rhodium silicide RhSi (Pnma, orthorhombic), migration of the nitrogen interstitial, in the slowest direction, along [100] by r2SCAN + harmonic transition-state theory (remark: not checked against measurements) -> log₁₀[D(100 °C)/(m² s⁻¹)] -29.1, log₁₀[D(400 °C)/(m² s⁻¹)] -18.9, log₁₀[D(800 °C)/(m² s⁻¹)] -14.1, activation energy for diffusion from the Arrhenius slope at 400 °C 1.70 eV, log₁₀ of the diffusivity prefactor in m²/s at 400 °C -6.1
Cu-Al compound CuAl2 (I4/mcm, tetragonal), migration of the fluorine interstitial, in the fastest direction, along [001] by r2SCAN+rVV10 + harmonic transition-state theory on rescaled r2SCAN geometries and vibrations (remark: not checked against measurements) -> log₁₀[D(100 °C)/(m² s⁻¹)] -9.8, log₁₀[D(400 °C)/(m² s⁻¹)] -8.2, log₁₀[D(800 °C)/(m² s⁻¹)] -7.4, activation energy for diffusion from the Arrhenius slope at 400 °C 0.27 eV, log₁₀ of the diffusivity prefactor in m²/s at 400 °C -6.1